- Zn2STe (space group P3m1), +2.25% shear strain between [1-100] and [11-20]: DFT (LDA) average electron effective mass 0.11 mₑ
- Hf2ZrSnO8 (space group Pmm2): DFT-r2SCAN average electron effective mass 0.47 mₑ
- CO2 (space group P3221), at 2.5 GPa: DFT-PBE average electron effective mass 1.14 mₑ
- KSrHfBiO6 (space group F-43m), +1.5% biaxial strain in the (111) plane, other dimensions held: DFT-PBE (remark: doubtful) average electron effective mass 0.27 mₑ
- Cd3ZnTe2Se2 (space group Amm2): vdW-DF-cx average electron effective mass 0.06 mₑ
- Ruddlesden–Popper Li2La2Ti3O10, -0.75% biaxial strain in the (110) plane: DFT-PBEsol average electron effective mass 0.58 mₑ
- B3 AlAs, +1.5% uniaxial strain along [111]: DFT-PBEsol average electron effective mass 0.32 mₑ; vs measured: unstrained AlAs (zincblende, F-43m): electron mass 0.35 m_e (300 K)
- SnSi4C5 (space group I-4): PBE+D3(BJ) (remark: doubtful) average electron effective mass 0.30 mₑ